formula, symmetry, system, method, remark, γ_surf [J/m²]
GaAl3PAs3(11-20), R3m, 8.0 Å slab, PBE+D3(BJ), doubtful: it includes the strain energy of another functional's geometry, 0.98
Mg3Zn2O5(0 0 1), Immm, 22.5 Å slab, r²SCAN, doubtful: it includes the strain energy of another functional's geometry, 2.36
PbSn4Se5(1 0 0), I4/mmm, 8.5 Å slab, DFT-LDA, -, 0.41
ZnSnO3(0 0 1), C2/m, 5.9 Å slab, rigid-ion Morse (force field), -, 1.07